Simulation summary

Task: estimate the rVV10 result for triclinic AuZrCl<sub>6</sub> (space group P-1) (remark: without LO-TO splitting).
Answer: highest-frequency Γ mode without LO–TO splitting 327 cm-1